DFT results

rev-vdW-DF2 predicts that the reaction Al(N(CH3)2)(acac)* → Al(acac)* + N(CH3)2* on Al/Ru-terminated RuAl(110) (acac: acetylacetonate) (remark: this method missed its lab check) has an activation energy (Ea) relative to the adsorbed reactant state of 0.82 eV.

r2SCAN+rVV10//rev-vdW-DF2 gives the elementary step CHCC* → CH* + C2* on Ti5Si3(0001) with mixed Si/Ti termination (remark: the same calculation in rev-vdW-DF2 missed its lab check; run without spin, with rev-vdW-DF2's change with spin added; the program warned about an electronic state) an activation energy (Ea) relative to the adsorbed reactant state of 1.50 eV.

optB88-vdW//rev-vdW-DF2 predicts that the reaction Ru(cymene)(chd)* → Ru(chd)* + cymene* on Ru(0001) precovered with 5.0 H per nm² (1.59 nm² cell, chd: 1,3-cyclohexadiene, cymene: p-cymene) (remark: the same calculation in rev-vdW-DF2 missed its lab check on clean surfaces' barriers; the search may have missed a lower arrangement of the layer; DFT didn't follow the whole path) has an activation energy (Ea) relative to the adsorbed reactant state of 1.00 eV.

rev-vdW-DF2 gives SiCl2N(C(CH3)(NCH(CH3)2))(CH(CH3)2)(a) → iPr-amd(a) + SiCl2(a) over NiSi(010) (Ni/Si-terminated, axes b < a < c) (iPr-amd: N,N'-diisopropylacetamidinate) (remark: this method missed its lab check; the surface itself rearranges) an activation energy (Ea) relative to the adsorbed reactant state of 0.52 eV.